First-principles data

With transition-state theory on HSE06-D3(BJ)//r²SCAN+rVV10 with a ωB97M-V cluster correction, we obtain for the etch step (*Si)SiCl3 + Cl(g) → *Si• + SiCl4(g) (Cl• breaking the last Si-Si back bond; once the site has reacted with 2 Cl2) on Si(100)-(2×1), with one Cl on each dimer atom (1.18 nm² cell) (remark: r2SCAN+rVV10 missed its lab check on barriers; includes the strain of a crowded layer; semilocal DFT tends to lower or remove radicals' barriers; without the halogen atom's spin-orbit coupling) a log10 of the rate of crossing the barrier in s⁻¹ (from the gas at 1 Torr, per free site, 25 °C) of -2.8, a log10 of the rate of crossing the barrier in s⁻¹ (from the gas at 1 Torr, per free site, 250 °C) of 0.3 and a log10 of the rate of crossing the barrier in s⁻¹ (from the gas at 1 Torr, per free site, 600 °C) of 2.0. With transition-state theory on r²SCAN+rVV10, we obtain for the etch step (*O)SiF3 + HF(g) → *OH + SiF4(g) (HF breaking the last Si-O back bond, with a neighbouring group of the surface as the proton's relay; once the site has reacted with 2 HF) on amorphous SiO₂ surface bearing 1.4 free OH groups per square nanometer (reacting Si initially has nearest neighbors F at 1.56, 1.57 and 1.58 Å and O at 1.59 Å and loses its bond to the one at 1.59 Å, 1.45 nm² cell) (remark: this method missed its lab check on barriers; a lower path may exist; one patch of a glass that a learned potential made; one site of one small amorphous model; the surface is metastable, as it has a lower form) a log10 of the rate of crossing the barrier in s⁻¹ (from the gas at 1 Torr, per free site, 25 °C) of -21.3, a log10 of the rate of crossing the barrier in s⁻¹ (from the gas at 1 Torr, per free site, 250 °C) of -11.2, a log10 of the rate of crossing the barrier in s⁻¹ (from the gas at 1 Torr, per free site, 600 °C) of -5.8, a log10 of the rate constant of crossing the barrier in s⁻¹ (from the adsorbed state, 25 °C) of -18.9, a log10 of the rate constant of crossing the barrier in s⁻¹ (from the adsorbed state, 250 °C) of -5.7 and a log10 of the rate constant of crossing the barrier in s⁻¹ (from the adsorbed state, 600 °C) of 1.4. With transition-state theory on HSE06-D3(BJ)//r²SCAN+rVV10, we obtain for the reaction SiCl4(g) → SiCl3* + Cl* (dissociative adsorption) at two bonded surface atoms (bare Ge and bare Ge) on otherwise H-covered Ge(110) (1.36 nm² cell) (remark: r2SCAN+rVV10 missed its lab check on barriers) a log10 of the rate of crossing the barrier in s⁻¹ (from the gas at 1 Torr, per free site, 300 °C) of 0.0, a log10 of the rate of crossing the barrier in s⁻¹ (from the gas at 1 Torr, per free site, 400 °C) of 0.2, a log10 of the rate of crossing the barrier in s⁻¹ (from the gas at 1 Torr, per free site, 500 °C) of 0.4, a log10 of the rate constant of crossing the barrier in s⁻¹ (from the adsorbed state, 300 °C) of 6.6, a log10 of the rate constant of crossing the barrier in s⁻¹ (from the adsorbed state, 400 °C) of 7.3 and a log10 of the rate constant of crossing the barrier in s⁻¹ (from the adsorbed state, 500 °C) of 7.9. Calculations on the reaction Si3H8(g) + H* → Si2H5* + SiH4(g) (exchange with a surface group; the molecule's Si atom gives one of its own H atoms to the leaving group, and takes the surface's) at a surface Ge atom next to Si on hydrogen-terminated Si(001)-2×1 surface (in-plane supercell area 2.36 nm²) with transition-state theory on RPBE//r²SCAN+rVV10 (remark: not checked against measurements) yield a log10 of the rate of crossing the barrier in s⁻¹ (from the gas at 1 Torr, per free site, 400 °C) of -14.3, a log10 of the rate of crossing the barrier in s⁻¹ (from the gas at 1 Torr, per free site, 600 °C) of -10.7, a log10 of the rate of crossing the barrier in s⁻¹ (from the gas at 1 Torr, per free site, 800 °C) of -8.3 and a log10 of the rate of crossing the barrier in s⁻¹ (from the gas at 1 Torr, per free site, 1000 °C) of -6.7. Calculations on the etch step (*N)2(*NH)SiF + CHF3(g) → (*N)2SiF2···*NH(CHF2) (CHF3 adding across the Si-N back bond (to *NH)) on (0001) surface of β-Si₃N₄ terminated by F (6.0 nm⁻²) and NH (6.0 nm⁻²) (A_cell = 1.50 nm²) with transition-state theory on r²SCAN+rVV10 (remark: this method missed its lab check on barriers) yield a log10 of the rate of crossing the barrier in s⁻¹ (from the gas at 1 Torr, per free site, 25 °C) of -56.4, a log10 of the rate of crossing the barrier in s⁻¹ (from the gas at 1 Torr, per free site, 250 °C) of -32.1, a log10 of the rate of crossing the barrier in s⁻¹ (from the gas at 1 Torr, per free site, 600 °C) of -19.1, a log10 of the rate constant of crossing the barrier in s⁻¹ (from the adsorbed state, 25 °C) of -50.7, a log10 of the rate constant of crossing the barrier in s⁻¹ (from the adsorbed state, 250 °C) of -24.4 and a log10 of the rate constant of crossing the barrier in s⁻¹ (from the adsorbed state, 600 °C) of -10.4. Calculations on the ligand transfer O* + SO2Cl2 → O-SO2Cl* + Cl*, which hands Cl to a top Ti atom (originally bonded to 5 O) on bare rutile TiO2(110) (1.15 nm² cell) with transition-state theory on RPBE//r²SCAN+rVV10 (remark: not checked against measurements; a higher saddle may lie on the way; sensitive to the slab's thickness; the barrier may be largely the molecule's release from another site) yield a log10 of the rate of crossing the barrier in s⁻¹ (from the gas at 1 Torr, per free site, 150 °C) of -21.7, a log10 of the rate of crossing the barrier in s⁻¹ (from the gas at 1 Torr, per free site, 250 °C) of -17.4 and a log10 of the rate of crossing the barrier in s⁻¹ (from the gas at 1 Torr, per free site, 350 °C) of -14.4.